According to vdW-DF-C09, SbAlPAs (R3m, No. 160) has an energy of formation of 0.1 eV/atom. At the MS1 level, AgCo2Sn4 (R-3m) (remark: doubtful: it includes the strain energy of another functional's geometry) shows an energy of formation of -0.1 eV/atom. According to WC, Al$_{2}$In$_{3}$P$_{3}$As$_{2}$ (Cm, No. 8) (remark: doubtful: it includes the strain energy of another functional's geometry) has an energy of formation of -0.3 eV/atom. At the DFT-r2SCAN level, Zn$_{4}$CoTi$_{5}$ (P4/mmm, No. 123) shows an energy of formation of -0.2 eV/atom. At the BEEF-vdW level, Al$_{6}$GaP$_{4}$As$_{3}$ (R3m, No. 160) (remark: doubtful: it includes the strain energy of another functional's geometry) shows an energy of formation of -0.5 eV/atom. At the DFT-PBEsol level, MgCd$_{5}$S$_{5}$Se (Cm, No. 8) shows an energy of formation of -0.7 eV/atom. According to DFT-r2SCAN, Cs4RbKAs2 (P-62m) has an energy of formation of -0.4 eV/atom. At the DFT-r2SCAN level, NiRhTa$_{4}$ (I422, No. 97) shows an energy of formation of -0.3 eV/atom.